Computed values

1. shorted FeCAP made of (001)-oriented Pca21 Hf0.5Zr0.5O2 and Mo(110) electrodes, 8 cation planes thick, ordered alloy, bcc Mo strained to fit the film, abrupt single-domain model, polarization counted from cubic fluorite, with 1/2 H added for each outermost cation at its top interface, polarized toward the top interface, at the interface that the polarization points away from: r2SCAN+rVV10 (remark: not checked against measurements) areal density of contacts from the film's O to the electrode's Mo 18.9 per nm², shortest length of contacts from the film's O to the electrode's Mo 2.07 Å, mean length of contacts from the film's O to the electrode's Mo 2.18 Å, areal density of contacts from the film's Hf to the electrode's Mo 12.6 per nm², shortest length of contacts from the film's Hf to the electrode's Mo 2.94 Å, mean length of contacts from the film's Hf to the electrode's Mo 3.41 Å